First-principles data

Compound, Symmetry, Theory, Remark, E_f [eV atom⁻¹]
vanadium sulfide VS3, Cmcm, vdW-DF-C09, not the ground state; doubtful: it includes the strain energy of another functional's geometry, -1.0
Ni-Rh-Zn compound Ni4Rh5Zn, P4/mmm, MACE-MPA-0 (machine-learned potential), -, 0.0
GeSi5, R32, PET-OMat-S (machine-learned potential), -, 0.0
Pt-Ag-Cu compound Pt3Ag2Cu2, C2/m, SOGGA, doubtful: it includes the strain energy of another functional's geometry, 0.0
Ba-Ca-Mg-Bi compound BaCaMg4Bi4, Cmme, GGA-PBEsol, -, -0.5
Pt2CuAl, Pmmm, r²SCAN+D3(BJ)-ATM, -, -0.7
AlAgSTe, I2_12_12_1, GGA-PBEsol, -, -0.5
Cd8S6TeSe, Pm, r²SCAN, -, -0.7